| crystal | symmetry | system | method | remark | result |
|---|---|---|---|---|---|
| θ-alumina | C2/m | Ga atom occupying an Al lattice site complexed with a Hf atom occupying an Al lattice site, charge 0, spin 1/2, on the Al site with 4 O at a mean 1.77 Å and the Al site with 6 O at a mean 1.93 Å, about C1 symmetry, nucleus: Hf with 6 O at 2.02 to 2.25 Å, part of the defect and with the most spin | PBEsol on HSE06 geometries | this charge is never the stable one | net spin on the atom (in its Voronoi cell) 0.280 electrons |
| beta-gallium oxide | - | Mg atom occupying a Ga lattice site complexed with a Si atom occupying a Ga lattice site, charge +1, spin 1/2, on the Ga site with 4 O at a mean 1.84 Å and the Ga site with 6 O at a mean 2.00 Å, about C1 symmetry, nucleus: Mg with 6 O at 2.00 to 2.14 Å, part of the defect, 2.14 Å from the atom with the most spin | hybrid DFT (HSE06) | - | net spin on the atom (in its Voronoi cell) -0.003 electrons; net s spin on the atom (in its PAW sphere) -0.001 electrons; net p spin on the atom (in its PAW sphere) -0.001 electrons |